Simulation summary

- ordered MoSSe0.5Te0.5, ultrathin sheet: HSE06 (remark: doubtful: two programs disagree under PBEsol) absorptance of the freestanding film at 589 nm 3.520 %, absorptance of the freestanding film at 193 nm 15.87 %